Q: What does HSE06 give for CsH2N (#11)?
A: The computed band gap is 3.42 eV.